Simulation summary

According to the study of a defect (r²SCAN, against HSE06's band edges), N on O's site in Cu2MoO4 (space group Fddd) has a ΔH_f of the defect at E_F = E_VBM + E_g/2 in its most favorable growth limit of 2.37 eV.
According to the study of a defect (r²SCAN, against HSE06's band edges), sodium at the strontium position in Ruddlesden–Popper Ti3Sr4O10 has a ΔH_f of the defect at E_F = E_VBM + E_g/2 in its most favorable growth limit of 0.28 eV.
According to the study of a defect (r²SCAN, against HSE06's band edges), gallium at the bismuth position in Bi2O2Te (bismuth oxytelluride) (space group #139) has a ΔH_f of the defect at E_F = E_VBM + E_g/2 in its most favorable growth limit of 2.15 eV.
According to the study of a defect (r²SCAN+rVV10, against HSE06's band edges, with one trapped carrier's self-interaction removed), gallium at the carbon position in C2S2F4 (space group #61) has a ΔH_f of the defect at E_F = E_VBM + E_g/2 in its most favorable growth limit of 1.20 eV and a ΔH_f of the defect at E_F = E_VBM + E_g/2 on its energetically preferred site, in its most favorable growth limit of 1.20 eV.
At the the study of a defect (r²SCAN, against HSE06's band edges) level, interstitial Be in Sr12Al14O33 (space group I-4) shows a ΔH_f of the defect at E_F = E_VBM + E_g/2 in its most favorable growth limit of -1.14 eV and an energy to form the interstitial from its elemental reservoir at a mid-gap Fermi level of -1.92 eV.
According to the study of a defect (r²SCAN+rVV10, against HSE06's band edges), copper at the tin position in SnO (stannous oxide) (space group #31) has a ΔH_f of the defect at E_F = E_VBM + E_g/2 in its most favorable growth limit of 1.94 eV.
According to the study of a defect (r²SCAN+rVV10, against HSE06's band edges), the gallium interstitial in CdMg2SeS2 (space group #36) has a ΔH_f of the defect at E_F = E_VBM + E_g/2 in its most favorable growth limit of 1.56 eV and an energy to form the interstitial from its elemental reservoir at a mid-gap Fermi level of 1.56 eV.
At the the study of a defect (r²SCAN, against HSE06's band edges) level, the magnesium interstitial in Al2Sr2O5 (space group #46) shows a ΔH_f of the defect at E_F = E_VBM + E_g/2 in its most favorable growth limit of 1.11 eV and an energy to form the interstitial from its elemental reservoir at a mid-gap Fermi level of 0.36 eV.